RPBE on r²SCAN+rVV10 geometries run on shorted metal-ferroelectric-metal structure of Pca2_1 Hf₀.₅Zr₀.₅O₂(001) with W(110) as top and bottom electrodes, 8 cation planes thick, ordered alloy, bcc W strained to fit the film, abrupt single-domain model, polarization counted from cubic fluorite, with 1 O removed for each outermost cation at its top interface, at the bottom electrode (remark: the same calculation in r2SCAN+rVV10 missed its lab check; includes any change in the interface's bonding) finished: change in the electron barrier on polarization switching (pointing away from the electrode minus toward it) = -0.50 eV